DFT results

compound & space group & case & theory & remark & axial part b of the ¹⁸⁹Os hyperfine interaction (A∥ = a_iso + 2b) [MHz] \\
\hline
α-quartz SiO2 & P3221 & Os on Si's site, charge +1, spin 1/2, about C2 symmetry, nucleus: Os with 4 O at 1.80 to 1.83 Å, part of the defect and with the most spin & DD-PBE0 on HSE06 geometries & transition-metal guests' couplings missed their lab check; the orbital term is left out, and may be large; the isotropic part lacks core polarization & -74.1 \\